Simulation summary

PBEsol on r²SCAN geometries gives solute Zn atoms in OsAl (Pm-3m) (chemical-potential range limited by precipitation of the pure elements or by vacancies forming spontaneously, without other compounds as competing phases) (remark: the same calculation in r2SCAN missed its lab check; this route is in doubt) an equilibrium activation energy Q for diffusion via Os vacancies in the Os-rich limit, measured from its lowest-energy site of 4.27 eV, an Os-rich equilibrium activation enthalpy of diffusion via V_Al, with its most stable site as the zero of energy of 6.59 eV, an Al-rich equilibrium activation enthalpy of diffusion via V_Os, with its most stable site as the zero of energy of 3.56 eV and an equilibrium activation energy Q for diffusion via Al vacancies in the Al-rich limit, measured from its lowest-energy site of 8.71 eV. HISS predicts that As substituting for the Si of a Si dangling bond with three N back-bonds near the interface of Si3N4 on the polar faces of Al0.25Ga0.75N (N-face (000-1) Al0.25Ga0.75N/a-Si3N4 interface 2, 5.1 Å into the Si3N4) (remark: one site in one model; not checked against measurements) has a passivation reaction energy (negative if exothermic) exchanging atoms with grey As and Si (Fermi level at mid-gap of Al0.25Ga0.75N) of 1.00 eV. HSE06-D3(BJ) predicts that the band of the Hf-Cl stretch of Cl bonded to Hf (2 modes per cell) at the reacting site after the step O-HfCl3* + H2O2 → O-HfCl2(OOH)* + HCl (earlier: HfCl4 binds at O-H and loses Cl as HCl) on α-cristobalite SiO2(101) with 4.9 single silanols per nm² (1.6 nm² cell) (remark: not checked against measurements; the product may have lower forms; less sure, as it couples to atoms that were held) has an integrated IR absorption intensity per cell, polarised along the surface normal of 41 km/mol. r²SCAN on HSE06 geometries gives the complex formed by a monovacancy and a Li interstitial in Si-I (charge +1, spin 1, about C3v symmetry, nucleus: Si with 3 Si at 2.35 to 2.36 Å, 3.93 Å from the atom with the most spin) (remark: rough, as it's sensitive to the k-mesh; the isotropic part lacks core polarization) a ²⁹Si Fermi contact term of 5.29 MHz and a ²⁹Si anisotropic HFCC A_aniso (A∥ = A_iso + 2A_aniso) of 6.40 MHz. r2SCAN predicts that fluorine replacing carbon at the silicon core of the Lomer edge dislocation in SiC (F-43m) (Burgers vector 1/2⟨110⟩, line along ⟨110⟩, glide plane (001), core structure: 5/7 ring, one defect per 12.3 Å of line) (remark: not checked against measurements; an electronic state is unsure; the crystal between the cell's cores is strongly sheared) has a charge transition level ε(+3/+1) at the dislocation core, relative to the bulk VBM of 0.48 eV, a charge transition level ε(+1/0) at the dislocation core, relative to the bulk VBM of 1.37 eV, a charge transition level ε(+3/+2) in the bulk, relative to the VBM of 0.66 eV and a charge transition level ε(+2/+1) in the bulk, relative to the VBM of 0.87 eV. r2SCAN predicts that the recoil ejection of AlF from the surface of clean Al(100) surface after addition of 12.6 F/nm² (kick along the outward normal to the group AlF as a whole with ligands that it shared with its neighbours, which has 5 Al-F, 2 Al-Al and 1 F-Al bonds to the surface and whose Al lies 1.16 Å below the highest atom, 1.27 nm² cell at 0 K) has an average Al-F bond length to the surface before the kick of 1.82 Å, a ⟨d(Al-Al)⟩ to the surface before the kick of 2.82 Å, a pre-kick F-Al surface-attachment bond length of 1.91 Å, an Al–F distance inside the group before the recoil kick of 1.82 Å, a pre-recoil total Bader charge of the fragment of 1.65 e and an initial Bader charge of the Al recoil atom of 2.56 e. PBEsol on r²SCAN+rVV10 geometries gives an unsupported 6-cation-layer (100) slab cleaved from ferroelectric o-HfO2 (Pca21) (polar axis c, 1×2 cell, bare, doped with 1 N for O and 1 F for O per 51 Å² cell, dopants in the second cation layer) (remark: the same calculation in r2SCAN+rVV10 missed its lab check; the doped film is only metastable; the doped film is only metastable with the dopants in the middle) a segregation energy relative to dopants at the film center (negative when segregation is favored) of -0.133 eV per N. r²SCAN+rVV10 predicts that the reaction B-N + HCl → B-Cl + H-N of one molecule with one B-N bond in amorphous sp²-bonded BN (at one 1.46 Å bond picked as typical, with the attacked B bonded to 3 N, and the leaving N to 3 B at angles of 121° and 129° to the bond) (remark: the glass is a bond-switching model) has a calculated E_LUMO − E_HOMO at Γ for the starting cell without the molecule of 2.60 eV.